First-principles data

| formula | space group | case | functional | remark | result |
|---|---|---|---|---|---|
| amorphous In-Ga oxide (In:Ga = 2:1) | - | In atom (neighbours O at 2.05, 2.11, 2.14, 2.22 and 2.23 Å; nearest metal In at 3.22 Å; 2.34 Å from the defect) at an O vacancy (charge +2; the missing O was bonded to 4 In; nearest metals In at 2.2 Å, In at 2.3 Å, In at 2.3 Å, In at 2.5 Å and In at 3.6 Å) | r²SCAN ΔSCF | not checked against measurements; a learned potential made the glass; without the cell's charged background, about 0.2 eV higher per unit of positive charge | In 3d XPS binding energy shift vs. the mean over In atoms in the defect-free film 0.35 eV |
| amorphous ternary oxide containing indium and gallium in a mole ratio of 1 to 2 | - | In atom (with a share of the trapped electrons; neighbours O at 2.13, 2.27, 2.31, 2.46 and 2.53 Å; nearest metal Ga at 2.64 Å; 1.68 Å from the defect) at an O vacancy (charge 0; the missing O was bonded to 2 In and 1 Ga; nearest metals Ga at 1.6 Å, In at 1.7 Å, In at 2.7 Å, In at 2.9 Å and Ga at 3.4 Å) | LAK ΔSCF on r²SCAN geometries | not checked against measurements; a learned potential made the glass | In 3d XPS binding energy shift vs. the mean over In atoms in the defect-free film 0.02 eV |
| amorphous InGaZnO4 | - | nearest metal to an H on metal at an O vacancy holding one H (charge -1; with two electrons trapped on metals) | HSE06 ΔSCF on r²SCAN geometries | not checked against measurements; a learned potential made the glass; without the cell's charged background, about 0.2 eV higher per unit of positive charge; most sites may ionize in a larger cell; some sites include a lasting rearrangement of the glass; most sites are probably less stable than at charge +1 | In 3d XPS binding-energy shift from the element's average in the defect-free film (mean over 16 In-occupied sites) -0.21 eV; lowest In 3d binding energy shift among 16 In sites with respect to the In average in the defect-free film -0.67 eV; In 3d binding energy minus its mean over In atoms in the defect-free film, highest of 16 sites where the atom in question is In 0.34 eV; mean In 3d binding-energy shift of the 7 sites coordinated by 4 O and 1 H, referenced to the mean for In in the defect-free film -0.17 eV; mean In 3d binding-energy shift of the 7 sites coordinated by 5 O and 1 H, referenced to the mean for In in the defect-free film -0.32 eV |
| a-In–Ga–Zn–O with cation ratio In:Ga:Zn = 2:1:1 | - | In atom (neighbours O at 2.10, 2.14, 2.15, 2.16 and 2.17 Å; nearest metal Zn at 3.14 Å; 3.8 Å from the defect) at interstitial H (charge +1; as a hydroxyl; nearest metals Zn at 2.5 Å, In at 2.6 Å, Zn at 2.7 Å, Ga at 2.9 Å and Zn at 2.9 Å) | r²SCAN ΔSCF | not checked against measurements; a learned potential made the glass; includes a lasting rearrangement of the glass; without the cell's charged background, about 0.2 eV higher per unit of positive charge | In 3d XPS binding energy shift vs. the mean over In atoms in the defect-free film 0.09 eV |
| a-In–Ga–Zn–O with cation ratio In:Ga:Zn = 10:1:1 | - | In atom (neighbours O at 2.06, 2.16, 2.19 and 2.25 Å; H at 1.76 Å; nearest metal Zn at 3.12 Å; 1.76 Å from the defect) at interstitial H (charge -1; as H on metal; nearest metals In at 1.8 Å, In at 2.8 Å, Zn at 2.9 Å, Ga at 3.2 Å and In at 3.2 Å) | HSE06 ΔSCF on r²SCAN geometries | not checked against measurements; a learned potential made the glass; usually not the lowest form at this charge; includes a lasting rearrangement of the glass; without the cell's charged background, about 0.2 eV higher per unit of positive charge | In 3d XPS binding energy shift vs. the mean over In atoms in the defect-free film 0.03 eV |
| a-In–Ga–Zn–O with cation ratio In:Ga:Zn = 2:1:2 | - | In atom (neighbours O at 2.03, 2.07, 2.08 and 2.13 Å; nearest metal In at 3.08 Å; 2.61 Å from the defect) at an O vacancy (charge +2; the missing O was bonded to 1 In and 3 Zn; nearest metals Zn at 1.9 Å, Zn at 2.4 Å, Zn at 2.4 Å, In at 2.6 Å and Zn at 3.1 Å) | HSE06 ΔSCF on r²SCAN geometries | not checked against measurements; a learned potential made the glass; without the cell's charged background, about 0.2 eV higher per unit of positive charge | In 3d XPS binding energy shift vs. the mean over In atoms in the defect-free film 1.14 eV |
| amorphous ternary oxide containing indium and zinc in a mole ratio of 1 to 3 | - | metal with a share of the trapped electrons at an O vacancy holding one H (charge -1; with two electrons trapped on metals) | HSE06 ΔSCF on r²SCAN geometries | not checked against measurements; a learned potential made the glass; without the cell's charged background, about 0.2 eV higher per unit of positive charge; most sites may ionize in a larger cell; some sites aren't minima in HSE06; some sites include a lasting rearrangement of the glass; most sites are probably less stable than at charge +1 | In 3d XPS binding-energy shift from the element's average in the defect-free film (mean over 21 In-occupied sites) -0.49 eV; lowest In 3d binding energy shift among 21 In sites with respect to the In average in the defect-free film -0.99 eV; In 3d binding energy minus its mean over In atoms in the defect-free film, highest of 21 sites where the atom in question is In -0.05 eV; average In 3d binding energy shift of the 3 In atoms coordinated by 3 O, with respect to the In average in the defect-free film -0.28 eV; average In 3d binding energy shift of the 11 In atoms coordinated by 4 O, with respect to the In average in the defect-free film -0.55 eV; average In 3d binding energy shift of the 3 In atoms coordinated by 5 O, with respect to the In average in the defect-free film -0.56 eV |
| amorphous ternary oxide containing indium and gallium in a mole ratio of 1 to 1 | - | In atom (neighbours O at 2.08, 2.13, 2.18, 2.26 and 2.30 Å; H at 1.84 Å; nearest metal Ga at 3.09 Å; 1.84 Å from the defect) at an O vacancy holding one H (charge -1; as H on metal; the missing O was bonded to 1 In and 2 Ga; nearest metals Ga at 1.6 Å, Ga at 1.6 Å, In at 2.3 Å, In at 3.4 Å and Ga at 3.6 Å) | r²SCAN ΔSCF | not checked against measurements; a learned potential made the glass; metals trap two of the electrons, and in HSE06 such forms are almost never as stable as charge +1; without the cell's charged background, about 0.2 eV higher per unit of positive charge | In 3d XPS binding energy shift vs. the mean over In atoms in the defect-free film -0.27 eV |
| a-In–Ga–Zn–O with cation ratio In:Ga:Zn = 3:2:1 | - | In atom (with a share of the trapped electrons; neighbours O at 2.14, 2.17, 2.21 and 2.37 Å; nearest metal Ga at 2.63 Å; 2.1 Å from the defect) at an O vacancy holding one H (charge -1; as H on metal; the missing O was bonded to 2 In, 1 Ga and 1 Zn; nearest metals Ga at 1.6 Å, In at 2.1 Å, In at 2.2 Å, Zn at 2.9 Å and Zn at 3.0 Å) | HSE06 ΔSCF on r²SCAN geometries | not checked against measurements; a learned potential made the glass; it may ionize in a larger cell; metals trap two of the electrons, and in HSE06 such forms are almost never as stable as charge +1; without the cell's charged background, about 0.2 eV higher per unit of positive charge | In 3d XPS binding energy shift vs. the mean over In atoms in the defect-free film -0.67 eV |
| amorphous SiO2 on amorphous InGaZnO4 | - | In atom (bonded to 4 O at 2.12 to 2.18 Å and 1 N at 2.14 Å; bonded to the added N; 0.9 Å into the amorphous InGaZnO4 from the interface) at an O vacancy with added NH (charge 0; 1.6 Å into the amorphous InGaZnO4 from the interface) in a stack | PBEsol ΔSCF on HSE06 geometries | atoms' shifts narrowly missed their lab check; one small model of the interface | In 3d core-electron binding energy shift (ΔCEBE), zeroed at the interior average of the amorphous InGaZnO₄ film without the defect 0.72 eV; initial-state contribution to the In 3d core-level shift relative to the mean line position inside defect-free amorphous InGaZnO₄ 0.64 eV; ΔBE(In 3d), final-state component, w.r.t. avg. BE inside defect-free a-InGaZnO₄ 0.08 eV |
| amorphous ternary oxide containing indium and zinc in a mole ratio of 5 to 1 | - | In atom (neighbours O at 2.01, 2.04, 2.09 and 2.19 Å; nearest metal In at 3.25 Å; 2.42 Å from the defect) at an O vacancy (charge +2; the missing O was bonded to 3 In; nearest metals In at 2.3 Å, In at 2.4 Å, In at 2.4 Å, In at 3.2 Å and In at 3.5 Å) | r²SCAN ΔSCF | not checked against measurements; a learned potential made the glass; without the cell's charged background, about 0.2 eV higher per unit of positive charge | In 3d XPS binding energy shift vs. the mean over In atoms in the defect-free film 0.52 eV |
| a-In–Ga–Zn–O with cation ratio In:Ga:Zn = 1:4:1 | - | In atom (neighbours O at 2.09, 2.15, 2.16 and 2.25 Å; H at 1.83 Å; nearest metal Ga at 3.21 Å; 1.83 Å from the defect) at interstitial H (charge -1; as H on metal; nearest metals In at 1.8 Å, In at 3.0 Å, Ga at 3.1 Å, Ga at 3.2 Å and Ga at 3.2 Å) | HSE06 ΔSCF on r²SCAN geometries | not checked against measurements; a learned potential made the glass; usually not the lowest form at this charge; includes a lasting rearrangement of the glass; without the cell's charged background, about 0.2 eV higher per unit of positive charge | In 3d XPS binding energy shift vs. the mean over In atoms in the defect-free film -0.31 eV |
| amorphous In-Ga-Zn oxide (In:Ga:Zn = 2:1:3) | - | In atom (with a share of the trapped electrons; neighbours O at 2.16, 2.18, 2.23 and 2.39 Å; nearest metal Zn at 2.67 Å; 2.56 Å from the defect) at an O vacancy holding one H (charge -1; as H on metal; the missing O was bonded to 3 In; nearest metals In at 2.1 Å, In at 2.6 Å, In at 2.6 Å, Ga at 2.6 Å and Ga at 3.1 Å) | HSE06 ΔSCF on r²SCAN geometries | not checked against measurements; a learned potential made the glass; the structure isn't a minimum in HSE06; it may ionize in a larger cell; metals trap two of the electrons, and in HSE06 such forms are almost never as stable as charge +1; without the cell's charged background, about 0.2 eV higher per unit of positive charge | In 3d XPS binding energy shift vs. the mean over In atoms in the defect-free film -1.04 eV |
| GaN | - | In substituting for Ga neighboring Sn substituting for Ga (InGa–SnGa), charge +1, atom: In with 4 N at 2.09 to 2.13 Å, part of the defect | r²SCAN ΔSCF | such values missed their lab check, which had only other elements | ΔEB(In 3d) relative to In_Ga (q = 0) 0.45 eV; initial-state component of the In 3d XPS chemical shift, referenced to indium substituting for gallium in the 0 charge state 0.45 eV; core-hole screening contribution to the In 3d binding-energy shift with respect to substitutional In_Ga with charge 0 0.00 eV |
| amorphous ternary oxide containing indium and gallium in a mole ratio of 3 to 1 | - | In atom (with a share of the trapped electrons; neighbours O at 2.03, 2.15, 2.21, 2.34 and 2.48 Å; nearest metal In at 2.91 Å; 2.78 Å from the defect) at interstitial H (charge -1; as a hydroxyl; nearest metals In at 2.4 Å, In at 2.6 Å, In at 2.8 Å, In at 2.8 Å and In at 3.5 Å) | r²SCAN ΔSCF | not checked against measurements; a learned potential made the glass; it may ionize in a larger cell; metals trap two of the electrons, and in HSE06 such forms are almost never as stable as charge +1; includes a lasting rearrangement of the glass; without the cell's charged background, about 0.2 eV higher per unit of positive charge | In 3d XPS binding energy shift vs. the mean over In atoms in the defect-free film -0.26 eV |
| a-In–Ga–Zn–O with cation ratio In:Ga:Zn = 5:1:3 | - | metal with a share of the trapped electrons at interstitial H (charge -1; with two electrons trapped on metals) | r²SCAN ΔSCF | not checked against measurements; a learned potential made the glass; without the cell's charged background, about 0.2 eV higher per unit of positive charge; most sites may ionize in a larger cell; some sites aren't minima in HSE06; most sites include a lasting rearrangement of the glass; most sites are probably less stable than at charge +1 | In 3d XPS binding-energy shift from the element's average in the defect-free film (mean over 32 In-occupied sites) -0.44 eV; lowest In 3d binding energy shift among 32 In sites with respect to the In average in the defect-free film -0.93 eV; In 3d binding energy minus its mean over In atoms in the defect-free film, highest of 32 sites where the atom in question is In 0.08 eV; average In 3d binding energy shift of the 8 In atoms coordinated by 3 O, with respect to the In average in the defect-free film -0.38 eV; average In 3d binding energy shift of the 17 In atoms coordinated by 4 O, with respect to the In average in the defect-free film -0.49 eV; average In 3d binding energy shift of the 7 In atoms coordinated by 5 O, with respect to the In average in the defect-free film -0.39 eV |
| amorphous ternary oxide containing indium and zinc in a mole ratio of 1 to 1 | - | In atom (with a share of the trapped electrons; neighbours O at 2.11, 2.14, 2.26 and 2.46 Å; nearest metal In at 2.83 Å; 1.69 Å from the defect) at an O vacancy with one H 4.6 Å away (charge -1; as H on metal; the missing O was bonded to 3 In and 1 Zn; the metals nearest to the vacant site are In at 1.7 Å, In at 2.3 Å, In at 2.5 Å, In at 2.5 Å and Zn at 3.5 Å) | HSE06 ΔSCF on r²SCAN geometries | not checked against measurements; a learned potential made the glass; it may ionize in a larger cell; metals trap two of the electrons, and in HSE06 such forms are almost never as stable as charge +1; without the cell's charged background, about 0.2 eV higher per unit of positive charge | In 3d XPS binding energy shift vs. the mean over In atoms in the defect-free film -0.70 eV |
| amorphous In-Zn oxide (In:Zn = 1:2) | - | metal with a share of the trapped electrons at an O vacancy (charge 0) | LAK ΔSCF on r²SCAN geometries | not checked against measurements; a learned potential made the glass; some sites may ionize in a larger cell; some sites aren't minima in HSE06; some sites include a lasting rearrangement of the glass | average In 3d binding energy shift of the 5 In atoms coordinated by 5 O, with respect to the In average in the defect-free film -0.42 eV; Zn 2p XPS binding-energy shift from the element's average in the defect-free film (mean over 23 Zn-occupied sites) 0.03 eV; lowest Zn 2p binding energy shift among 23 Zn sites with respect to the Zn average in the defect-free film -0.28 eV; Zn 2p binding energy minus its mean over Zn atoms in the defect-free film, highest of 23 sites where the atom in question is Zn 0.63 eV; dispersion (1 s.d.) of zinc 2p core-level shifts among the 23 such sites occupied by zinc 0.23 eV; average Zn 2p binding energy shift of the 3 Zn atoms coordinated by 2 O, with respect to the Zn average in the defect-free film 0.20 eV |
| a-In–Ga–Zn–O with cation ratio In:Ga:Zn = 5:1:6 | - | In atom (neighbours O at 2.02, 2.05, 2.06, 2.22 and 2.30 Å; nearest metal Zn at 2.84 Å; 3.43 Å from the defect) at an O vacancy (charge +2; the missing O was bonded to 2 In and 2 Zn; nearest metals In at 2.2 Å, Zn at 2.5 Å, Zn at 2.5 Å, Zn at 2.9 Å and Zn at 3.2 Å) | r²SCAN ΔSCF | not checked against measurements; a learned potential made the glass; includes a lasting rearrangement of the glass; without the cell's charged background, about 0.2 eV higher per unit of positive charge | In 3d XPS binding energy shift vs. the mean over In atoms in the defect-free film 0.23 eV |
| alpha-SnO | P4/nmm, No. 129 | In substituting for Sn neighboring a missing O atom (InSn–VO), charge -1, atom: In with 3 O at 2.35 to 2.38 Å, part of the defect | HSE06 ΔSCF on r²SCAN geometries | such values missed their lab check, which had only other elements | ΔEB(In 3d) relative to In_Sn (q = -1) -0.03 eV |
| a-In–Ga–Zn–O with cation ratio In:Ga:Zn = 4:1:1 | - | In atom (neighbours O at 2.14, 2.16, 2.17, 2.22, 2.26 and 2.48 Å; nearest metal Zn at 3.18 Å), quenched structure 7, no defects | r²SCAN ΔSCF | not checked against measurements; a learned potential made the glass | In 3d XPS binding energy shift vs. the mean over In atoms in the defect-free film 0.61 eV |
| a-In–Ga–Zn–O with cation ratio In:Ga:Zn = 1:3:2 | - | In atom (with a share of the trapped electrons; neighbours O at 2.10, 2.21, 2.23 and 2.56 Å; nearest metal Zn at 2.57 Å; 2.73 Å from the defect) at interstitial H (charge -1; as a hydroxyl; nearest metals Zn at 2.4 Å, Zn at 2.4 Å, Zn at 2.4 Å, Ga at 2.6 Å and In at 2.7 Å) | LAK ΔSCF on r²SCAN geometries | not checked against measurements; a learned potential made the glass; metals trap two of the electrons, and in HSE06 such forms are almost never as stable as charge +1; includes a lasting rearrangement of the glass; without the cell's charged background, about 0.2 eV higher per unit of positive charge | In 3d XPS binding energy shift vs. the mean over In atoms in the defect-free film -0.86 eV |
| amorphous In-Ga-Zn oxide (In:Ga:Zn = 3:1:1) | - | In atom (with a share of the trapped electrons; neighbours O at 2.21, 2.23, 2.29 and 2.42 Å; nearest metal In at 3.22 Å; 1.77 Å from the defect) at an O vacancy (charge 0; the missing O was bonded to 4 In; nearest metals In at 1.8 Å, In at 2.1 Å, In at 2.4 Å, In at 2.6 Å and In at 3.8 Å) | LAK ΔSCF on r²SCAN geometries | not checked against measurements; a learned potential made the glass | In 3d XPS binding energy shift vs. the mean over In atoms in the defect-free film -0.10 eV |
| amorphous Al2O3 on amorphous InGaZnO4 | - | In atom (bonded to 4 O at 2.03 to 2.11 Å and 1 F at 2.28 Å; bonded to the added F; 1.3 Å into the amorphous InGaZnO4 from the interface) at an O vacancy with added H and F (charge +2; 0.1 Å into the amorphous Al2O3 from the interface) in a stack | HSE06 ΔSCF | atoms' shifts narrowly missed their lab check; one small model of the interface; includes a wider rearrangement of the stack | In 3d core-electron binding energy shift (ΔCEBE), zeroed at the interior average of the amorphous InGaZnO₄ film without the defect 0.95 eV |